Simulation summary

BEEF-vdW gives VNb3Se10 in Pm (+2% biaxial strain parallel to (001)) a strain energy Es of 4.698 meV/atom and a ⟨σ∥⟩ (tension positive) of 1.311 GPa. PET-OMAD-S (machine-learned potential) gives A15 Mo3Si (-3% biaxial strain parallel to (001)) a strain energy Es of 47.55 meV/atom and a ⟨σ∥⟩ (tension positive) of -18.69 GPa.